First-principles data

PBEsol on HSE06 geometries run on 4H-SiC in P63mc, Pt on Si's site, 4H polytype, charge -2, spin 1, on the hexagonal site of Si, about C3v symmetry (remark: the ground state is unsure; a mean over unlike nuclei or directions) finished: net spin on all the C atoms = 1.02 electrons, net spin on all the Pt atoms = 0.64 electrons, net spin on all the Si atoms = 0.35 electrons